Computed values

According to PBEsol, wurtzite Si$_{0.5}$Ge$_{0.5}$(10$\bar{1}$0) surface (16.9 Å layer with hydrogen surface passivation) (remark: doubtful) has a surface formation energy with respect to the bulk and H$_{2}$ molecules of 0.277 J m⁻².
According to rSCAN, diamond-cubic germanium(001) surface (5.8 Å layer with hydrogen surface passivation) (remark: doubtful: it includes the strain energy of another functional's geometry) has a surface formation energy with respect to the bulk and H$_{2}$ molecules of 0.557 J m⁻².
According to r2SCAN, 2H-carborundum(11$\bar{2}$0) surface (9.2 Å layer with hydrogen surface passivation) has a surface formation energy with respect to the bulk and H$_{2}$ molecules of 0.015 J m⁻².